At the vdW-DF3-opt1 level, the Y-Ir-In compound Y$_{2}$IrIn (P4/mmm, #123) shows a ⟨v$_{F}$⟩ of 4.859 10⁵ m/s.